Computed values

Task: estimate the DFT-PBEsol result for randomly placed Zr vacancies in Al3Zr in I4/mmm (D023 structure, 12.0 per 100 lattice sites, or 48% of the Zr sites) (remark: a cell changed shape, which a film might not allow).
Answer: crystal density 3.30 g cm⁻³ and volume change relative to the perfect crystal with the same number of lattice sites (uncertainty at least 0.5 percentage points) -5.2 %